Computed values

PBEsol run on a 2-atom Pt cluster on Cu(100), lowest form found, unreacted with the surface (remark: the same calculation in r2SCAN+rVV10 missed its lab check; the program warned about an electronic state) finished: energy released per atom on forming the adsorbed cluster from free gas-phase atoms (positive if exothermic) = 5.74 eV